{"formula": "C6 Si5 Zr1", "sg": "P3m1", "xc": "GGA-PBE", "remark": "doubtful", "direction-averaged optical dielectric constant": 9.957, "n_avg (long-wavelength limit, mean over directions)": 3.155}